DFT results

r2SCAN+rVV10 gives SrTe2 (space group I4/mcm) an average volume per atom of 34.5 Å³ per atom. DFT-r2SCAN predicts that Ga2AlN3 (space group Imm2) has an average volume per atom of 11.1 Å³ per atom.